Simulation summary

crystal  case  functional  remark  rigid dissociation energy for loss of neutral F (no atoms relaxed) [eV]
hydroxylated m-HfO2(-111) (terminal OH: 2.3 nm⁻², bridging OH: 2.3 nm⁻²) plus 0.8 nm⁻² HF  recoil ejection of F from the surface, outward normal impulse on the fluorine atom, bound to 1 surface hafnium atom and recessed 0.16 Å from the highest atom, 1.31 nm² simulation cell at 0 K  r²SCAN  not checked against measurements  7.21